Compound	Symmetry	System	Theory	Remark	Result
Mg2SnSiN4	I-4	+0.8% uniaxial strain along [001]	DFT (LDA)	-	hole mass (harmonic mean over directions) 1.095 m_e; energy relative to the unstrained cell 0.200 meV/atom; uniaxial stress, positive in tension 0.718 GPa
Li7NbO6	R3	+2% biaxial strain in the (0001) plane, other dimensions held	DFT-PBE	-	hole mass (harmonic mean over directions) 1.232 m_e
Ge2ZrTiO6	Pmm2	-	DFT-r2SCAN	doubtful	hole mass (harmonic mean over directions) 0.657 m_e
Mg2ZnO3	C2/m	-2% biaxial strain in the (010) plane	DFT-PBEsol	-	hole mass (harmonic mean over directions) 1.317 m_e; energy relative to the unstrained cell 9.185 meV/atom; mean in-plane stress, positive in tension -7.671 GPa